| Formula | Case | Functional | Remark | Nuclear quadrupole coupling constant C_Q of ⁷¹Ga [MHz] | Asymmetry ηQ of the quadrupole coupling tensor |
|---|---|---|---|---|---|
| low-density a-InGaZnO4 model with ρ = 4.75 g·cm⁻³ | Ga atom (bonded to 4 O; 3.44 Å from the defect) at interstitial H (charge -1; as a hydroxyl; nearest metals Zn at 2.5 Å, In at 2.6 Å, Zn at 2.6 Å, In at 3.0 Å and Zn at 3.0 Å) | r2SCAN | such values missed their lab check; a learned potential made the glass; it may ionize in a larger cell; metals trap two of the electrons, and in HSE06 such forms are almost never as stable as charge +1 | 21.2 | 0.31 |